- Hf3Zn2Ga4 (C2/m, monoclinic): r2SCAN states at the Fermi level 0.20 per eV per atom
- Na3Li3Mn2(CO3)2(PO4)2 (P1, triclinic): r2SCAN+U mean Bader charge (Na) 0.89 e, mean Bader charge (Li) 0.91 e, mean Bader charge (Mn) 1.57 e, mean Bader charge (C) 2.35 e, mean Bader charge (P) 3.86 e, mean Bader charge (O) -1.50 e
- Zr2Rh2Cu2InAl (P-4m2): r2SCAN nearest neighbours (Rh–Al) 2.69 Å, nearest neighbours (Zr–Rh) 2.69 Å, nearest neighbours (Zr–Cu) 2.70 Å, nearest neighbours (Cu–In) 2.81 Å
- La2Zn4AlSi3 (P-4m2, tetragonal): r2SCAN wavelength (dip in reflectance) 400 nm, reflectance (dip in reflectance) 54 %